In₄PdLa (Cmcm) by r²SCAN => maximum phonon energy 24 meV
C14 Mg₂Sr (P6₃/mmc) by r²SCAN => maximum phonon energy 30 meV
PrRh3C (Pm-3m) by r²SCAN => maximum phonon energy 69 meV
C16 NiZr₂ (I4/mcm) by r²SCAN => maximum phonon energy 26 meV
FeTaP (Pnma) by r²SCAN => maximum phonon energy 56 meV
SnAl₅Ba₅ (P-6m2) by PBEsol + spin-orbit coupling => maximum phonon energy 40 meV
RhLaGe₂ (Cmcm) by r²SCAN => maximum phonon energy 31 meV
Sn₆Rh₇Y₄ (Im-3m) by PBEsol + spin-orbit coupling => maximum phonon energy 30 meV